{"compound": "cyclo[CCHCH(O)CH2CH2CH]* + O* → cyclo[CCCH2CH2CH(O)CH]* + OH* on Ru(0001)", "method": "harmonic transition-state theory on r²SCAN+rVV10//rev-vdW-DF2", "remark": "the same calculation in rev-vdW-DF2 missed its lab check on barriers", "log10 of the forward rate constant in s⁻¹ (200 °C, per site at unit coverages)": -1.4, "log10 of the forward rate constant in s⁻¹ (300 °C, per site at unit coverages)": 1.1, "log10 of the forward rate constant in s⁻¹ (400 °C, per site at unit coverages)": 2.9, "log10 of the backward rate constant in s⁻¹ (300 °C, per site at unit coverages)": 4.5}
{"compound": "splitting of surface-bound MoO into adsorbed molybdenum and oxygen atoms on Mo(110)", "method": "harmonic transition-state theory on r²SCAN+rVV10//rev-vdW-DF2", "remark": "the same calculation in rev-vdW-DF2 missed its lab check on barriers", "log10 of the forward rate constant in s⁻¹ (200 °C)": 10.1, "log10 of the forward rate constant in s⁻¹ (300 °C)": 10.5, "log10 of the forward rate constant in s⁻¹ (400 °C)": 10.8, "log10 of the backward rate constant in s⁻¹ (300 °C, per site at unit coverages)": 6.5}